Calculated properties

NiB (I41/amd), (110) surface, 4.1 Å film / r²SCAN+rVV10 / workfunction: 5.4 eV